Formula	Symmetry	Method	Result
Sc2OsPb	P4/mmm	r2SCAN+rVV10	magnetization M 0.0 μB per atom
KSc2F7	Cmmm	r2SCAN	volume 14 A^3/atom